Calculated properties

Nb4InSnC2 (space group P-6m2) was studied in r²SCAN, where its average interband dielectric loss factor ε″ over the 800–2500 nm band equals 35.

C12H12N2O4S2 (space group C2/c) was studied in r²SCAN+rVV10 shifted to the HSE06 gap, where its long-wavelength limit of the optical refractive index n_∞ equals 1.82, its optical permittivity ε_opt equals 3.31, its RI at 589 nm equals 1.88, its static electronic birefringence equals 0.408, its birefringence at 589 nm equals 0.482 and its Abbe no. equals 16.

the Cr-Ir-Ga compound Cr5Ir6Ga (space group Immm) was studied in r²SCAN, where its average volume per atom equals 13.7 A^3/atom.

Within r²SCAN+rVV10 shifted to the HSE06 gap, C12H6N2O2S2 (space group P2_1/c) is found to have a refractive index along the b axis at 589 nm of 1.84, a refractive index (589 nm, 11° from c) of 2.25 and a refractive index for 589 nm light polarised at an angle of 36° to the a-axis of 2.44.

rubidium sodium lithium selenide (Rb2NaLiSe2) (space group Ibam) was studied in r²SCAN+rVV10, where its principal EFG component V_zz at the Se site equals 1.95 ×10²¹ V/m² and its EFG asymmetry (Se) equals 0.34.

Within r²SCAN shifted to the HSE06 gap, barium strontium chromium oxide (BaSrCr2O8) (space group R-3) is found to have a long-wavelength limit of the optical refractive index n_∞ of 2.00, an optical permittivity ε_opt of 3.98, a RI at 589 nm of 2.06, a static electronic birefringence of 0.014, a birefringence at 589 nm of 0.015 and an Abbe no. of 21.

Within r²SCAN+rVV10, manganese gallium chromium telluride (MnGaCr2Te6) (space group R3) is found to have a Bader volume averaged over Mn sites of 12.9 Å^3, a Bader volume averaged over Ga sites of 15.4 Å^3, a Bader volume averaged over Cr sites of 12.6 Å^3 and a Bader volume averaged over Te sites of 34.4 Å^3.

Within r²SCAN+U, chromium vanadium oxide (Cr2VO6) (space group P4_2/mnm) is found to have a ΔE_f of -2.23 eV per atom.